{"formula": "orthorhombic SrBiO2I", "sg": "Cmcm", "case": "-0.5% uniaxial strain along [100]", "xc": "PBEsol+D3", "CBM effective mass [mₑ]": 0.52}
{"formula": "InScGaAlO6", "sg": "R3", "xc": "GGA-PBEsol", "CBM effective mass [mₑ]": 0.34}